α-quartz silica (space group #154), K-C pair (K_i–C_O), charge +1, spin 1, about C1 symmetry, nucleus: O with 2 Si at 1.62 to 1.63 Å and 1 K at 3.21 Å, 2.74 Å from the atom with the most spin / DFT-HSE06 / p contribution to the site's PAW-sphere spin magnetisation: 0.018 electrons
tungsten carbide (WC) (space group #187), Cr diffusing by the vacancy mechanism, W-substitutional, in a pair with V_W, rich limits at Δμi = 0 or zero vacancy formation energy, whichever is reached first, without other compounds / optB86b-vdW on r2SCAN geometries (remark: the same calculation in r2SCAN missed its lab check; diffusion in real samples may be far faster) / activation energy of diffusion with equilibrium vacancies, W-rich: 10.30 eV / activation energy of diffusion with equilibrium vacancies, C-rich: 9.81 eV
reactant complex of the gas-phase silylation ScCp2Cl + Si2H6 → Sc(SiH3)Cp2 + SiH3Cl, singlet spin state / PW6B95-D3(BJ)//ωB97X-D3(BJ) (remark: not checked against measurements) / 298 K enthalpy referenced to the isolated reactants: -38.0 kJ/mol
InGaZnO4 (amorphous), In atom (bonded to 5 O; 3.35 Å from the defect) at an O vacancy holding one H (charge -1; as H on metal; the missing O was bonded to 1 Ga and 3 Zn; nearest metals Zn at 1.6 Å, Zn at 1.8 Å, Ga at 1.9 Å, Zn at 2.0 Å and In at 3.4 Å) / DFT-r2SCAN (remark: such values missed their lab check, which had only other elements; a learned potential made the glass; metals trap two of the electrons, and in HSE06 such forms are almost never as stable as charge +1) / ¹¹⁵In C_Q: -127 MHz / electric-field-gradient (EFG) asymmetry η: 0.81
BN (space group F-43m), Co on B's site, charge -1, spin 3/2, about Td symmetry, nucleus: Co with 4 N at 1.82 Å, part of the defect and with the most spin / PBEsol on HSE06 geometries (remark: transition-metal guests' couplings missed their lab check; the orbital term is left out, and may be large) / A_iso(⁵⁹Co): -67.8 MHz / axial part (A∥ − A_iso)/2 of the ⁵⁹Co hyperfine coupling: 0.00 MHz
bixbyite In2O3 (space group Ia-3), Zn on In's site next to Zr on In's site, charge 0, on the In site with 6 O at 2.18 Å and the In site with 6 O at 2.13 to 2.23 Å / DFT-r2SCAN (remark: such values missed their lab check, which had only other elements) / In 3d initial-state CLS (binding-energy scale, perfect-crystal reference) of one atom at a distance of 2.9 Å from the defect centre: -0.02 eV / initial-state chemical shift of the In 3d binding energy with respect to the defect-free host, averaged over 2 atoms located 4.3 Å from the center of the defect: -0.14 eV / In 3d initial-state CLS (binding-energy scale, perfect-crystal reference) of one atom at a distance of 4.9 Å from the defect centre: -0.17 eV
interstitial O in non-crystalline In-Ga oxide of metal ratio In:Ga = 1:1, at a site where it rests at charge 0 as a peroxide ion, with O bonded to In at 2.17 Å, In at 2.19 Å, and O bonded to Ga at 1.96 Å, Ga at 2.20 Å, In at 2.29 Å, Fermi level at the conduction band minimum, against ½O2 / HSE06 (relaxed in HSE06) (remark: a learned potential made the glass; not checked against measurements, and a related check on crystals missed; one site in one model; includes a lasting rearrangement of the glass) / formation energy in charge state -1: 0.59 eV / formation energy in charge state -2: -0.95 eV
SiH3Cl* → SiH3* + Cl* on the Si-terminated tetragonal MoSi2(112) surface with 1.8 C6H6/nm² preadsorbed, simulation cell of 1.65 nm² in the surface plane / rev-vdW-DF2 (remark: this method missed its lab check on clean surfaces' barriers) / intrinsic activation energy of the surface step, from the adsorbed reactant: 0.62 eV / energy of the activated complex relative to the reactant in the gas phase: 0.19 eV
reaction Al(CH3)3* → Al(CH3)2* + CH3* on Al-terminated γ-TiAl(110) precovered with 3.7 CH3CH(CH3)O per nm², simulation cell of 1.37 nm² in the surface plane / rev-vdW-DF2 (remark: this method puts whole depositions too far uphill; an adsorbed state may be short-lived; it may split as it lands; the layer rearranges into a higher form than its reference, and a lower one may exist; the search may have missed a lower arrangement of the layer) / ΔE of reaction with adsorbates at infinite separation: -0.93 eV
CH3CHCH2 adsorbed on the Si/Ti termination of Ti5Si3(0001) / RPBE//rev-vdW-DF2 (remark: the same calculation in rev-vdW-DF2 missed its lab check on binding energies; the program warned about an electronic state) / G_ads (harmonic), 10 Pa, 200 °C: 0.42 eV / G_ads (harmonic), 10 Pa, 300 °C: 0.69 eV / G_ads (harmonic), 10 Pa, 400 °C: 0.96 eV
elementary step *SiH2I2 → *SiH2I + *I on Si-terminated C54-TiSi2(111) in the presence of 4.4 preadsorbed CH3CH(CH3)O per nm², simulation cell of 1.36 nm² in the surface plane / harmonic transition-state theory on rev-vdW-DF2 (remark: this method missed its lab check on clean surfaces' barriers; the surface itself rearranges; the layer rearranges into a higher form than its reference, and a lower one may exist; the layer has a lower arrangement that the search missed; counts from the reactant's rearranged layer; the top may be too high, as its layer is in a higher form than the reactant's; the search may have missed a lower arrangement of the layer; getting through the layer probably has a higher barrier; no saddle, and the path may rise further) / log10 of the reverse rate coefficient in s⁻¹ per surface site at 300 °C, for unit coverages of the reacting species: 2.5
interstitial H in amorphous In-Ga-Zn oxide (In:Ga:Zn = 2:2:1), mean over 3 sites with 3 In around the hydroxyl's O, Fermi level at the conduction band minimum, against ½H2 / DFT-HSE06 (remark: a learned potential made the glass; not checked against measurements) / formation energy in charge state +1: -0.76 eV